[r2SCAN meta-GGA] K2CdAsH (space group P21/m), neutral Cd interstitial, 30-atom cell, from the pure elements: energy of formation = 1.7 eV
[r2SCAN meta-GGA] Zr₃AlN (space group Cmcm, orthorhombic), Ta_Zr (14-fold site), sublattice concentration 1/18: unit-cell parameter a = 3.363 Å, b = 11.53 Å, unit-cell parameter c = 8.916 Å, mean dopant–neighbour distance over the 2 closest atoms = 2.221 Å, change in average atomic volume = -1.154 %
[revTPSS] Pb₆Se₅Te (space group C2/m, monoclinic) (remark: doubtful): m_h* (harmonic average over directions) = 0.134 m₀
[WC] La₄PdNi(101) (space group P4/mcc, tetragonal), 4.7 Å thin film: electron work function = 2.0 eV
[r2SCAN meta-GGA] Ti₅ReMo₂ (space group Pmm2, orthorhombic): transverse acoustic velocity v_T in polycrystalline form = 2.506 km/s, θ_D from elastic constants = 332.2 K
[r2SCAN meta-GGA] MnSiGe (space group Fmm2): net magnetization = 0.3 μB/atom
[HSE06 hybrid DFT] YCuBC (space group P4/nmm, tetragonal), Ni_Cu, sublattice concentration 1/8: substitutional energy = -0.6 eV
[PBEsol+DMFT] Cr₂O₃(010) (space group Immm, orthorhombic), 3.9 Å thin film (remark: not the ground state): maximum long-time d-shell magnetic moment in the paramagnetic phase = 2.886 Bohr magnetons, maximum equal-time d-shell moment = 3.032 Bohr magnetons
[r2SCAN meta-GGA] BaWO4 (space group C2/c), Si substituting for O, 1 in 16 (remark: doubtful: the cells may differ in a second way, such as a distortion that only some of them made, so their differences needn't come from the stated change): total magnetic moment per cell = 2 Bohr magnetons, highest spin magnetic moment among all atomic sites = 0.580 Bohr magnetons
[HSE06 hybrid DFT] Na₄TlI₅(010) (space group Immm, orthorhombic), 13.2 Å thin film: computed smallest direct gap = 4.226 eV
[HSEsol] Hf3TiN4 (space group C2/m), C substituting for N (site 1 of 5), 1 in 24: electronic DOS in a window of about ±0.4 eV centered on the Fermi energy = 0.289 states/eV per atom
[HSE06+D3(BJ)] Hg₃ZrSe₂Cl₆ (space group P2₁/c, monoclinic), Ga_Hg (site 1 of 2), 8.33% Ga doping: computed max. energy gap near E_F = 2.248 eV, computed energy gap between occupied and unoccupied states = 0.808 eV, total magnetic moment per cell = 1 Bohr magnetons, highest spin magnetic moment among all atomic sites = 0.273 Bohr magnetons
[r2SCAN+SOC] Au₃In₃Sn (space group R-3, rhombohedral): electronic DOS in a window of about ±0.4 eV centered on the Fermi energy = 0.382 states/eV per atom
[r2SCAN+rVV10] AuNiSb(110) (space group F-43m, cubic), 8.5 Å thin film: surface energy γ = 1.2 J/m^2
[r2SCAN+D3(BJ)-ATM] GaBNP (space group C2/m, monoclinic): E_form = -0.4 eV/atom
[DFT (PBEsol)] Ta8Nb2C5 (space group P-1), neutral Ta-on-Nb antisite, 30-atom cell, from the pure elements: energy of formation = -0.2 eV
[HSE06 hybrid DFT] Hf₄Fe₂PdPtSb₄ (space group I-4, tetragonal): calculated density = 11.40 g/cc, mean nearest-neighbour (NN) spacing = 2.637 Å, unit-cell parameter a = 6.194 Å, unit-cell parameter c = 12.25 Å, average bond length from Pt to its 8 closest atoms = 2.730 Å, average bond length from Pd to its 8 closest atoms = 2.722 Å
[r2SCAN meta-GGA] ordered Sr₀.₂₅Ca₀.₇₅HfSb₂ (space group R-3m, rhombohedral): calculated density = 6.892 g/cc, mean nearest-neighbour (NN) spacing = 2.990 Å, unit-cell parameter a = 8.456 Å, unit-cell parameter c = 22.13 Å, average bond length from Ca to its 6 closest atoms = 3.187 Å, average bond length from Sr to its 6 closest atoms = 3.220 Å
[r2SCAN meta-GGA] La₆AlCrO₂ (space group Fm-3m, cubic): E_form = -1.3 eV/atom
[DFT (PBEsol)] Ti5Ru3 (space group P4/mmm): electronic DOS in a window of about ±0.2 eV centered on the Fermi energy = 0.700 states/eV per atom, Voigt–Reuss–Hill shear modulus = 97.10 GPa, Young's modulus (Voigt–Reuss–Hill average) = 249.2 GPa, single-crystal elastic constant C11 = 376.4 GPa, single-crystal elastic constant C12 = 102.0 GPa, single-crystal elastic constant C13 = 115.5 GPa
[HSE06 hybrid DFT] Mg₄Sc₃Ag(110) (space group P4/mmm, tetragonal), 12.3 Å thin film: computed VBM–CBM gap = 0.0 eV
[HSE06 hybrid DFT] CaY₂Pd (space group P4/mmm, tetragonal) (remark: doubtful): Fermi-surface average of v_F = 4.579 10⁵ m/s
[r2SCAN meta-GGA] Cs₂NbCl₄I₂ (space group I4/mmm, tetragonal): electronic DOS in a window of about ±0.4 eV centered on the Fermi energy = 0.787 states/eV per atom
[r2SCAN meta-GGA] 1T-TiSSe, 2D sheet, 1L nanosheet (remark: doubtful: it includes the strain energy of another functional's geometry): E_form = -1.4 eV/atom